First-principles data

Formula; Functional; d_min (film–substrate) [Å]; Interface dipole (ID) [eV]
Hf3Te2(001)/MgO(100) interface; r2SCAN+rVV10; 3.31; -0.05